Computed values

formula	space group	system	theory	result
In3P2As (100)	#139	5.9 Å film	LDA	average DOS within approximately ±0.2 eV of the Fermi level 0.785 states/eV per atom
Li2AgSn2 (001)	#141	9.9 Å film	PBEsol	average DOS within approximately ±0.2 eV of the Fermi level 0.534 states/eV per atom
NiVTe4 (010)	#11	5.4 Å film	PBEsol	average DOS within approximately ±0.2 eV of the Fermi level 0.420 states/eV per atom
D1a WNi4	-	-	vdW-DF	average DOS within approximately ±0.2 eV of the Fermi level 0.891 states/eV per atom
TiMo (010)	#65	9.3 Å film	PBE	average DOS within approximately ±0.2 eV of the Fermi level 1.200 states/eV per atom
trigonal barium disilicide (11-20)	-	12.2 Å film	RPBE	average DOS within approximately ±0.2 eV of the Fermi level 0.304 states/eV per atom
D022 VNi3 (100)	-	3.5 Å film	PBE	average DOS within approximately ±0.2 eV of the Fermi level 1.534 states/eV per atom
Sn	Ia-3	(110) surface, 11.2 Å film, hydrogen-capped	PBEsol	average DOS within approximately ±0.2 eV of the Fermi level 0.069 states/eV per atom
Al3Ni2	#166	-	PBEsol	average DOS within approximately ±0.2 eV of the Fermi level 0.389 states/eV per atom
AuInO2	#166	-	PBEsol	average DOS within approximately ±0.2 eV of the Fermi level 0.173 states/eV per atom; ⟨vF⟩ 1.902 10⁵ m/s
AgIn2 (10-11)	#164	13.4 Å film	PBE	average DOS within approximately ±0.2 eV of the Fermi level 0.442 states/eV per atom
niobium diarsenide (110)	#139	7.2 Å film	r2SCAN	average DOS within approximately ±0.2 eV of the Fermi level 0.532 states/eV per atom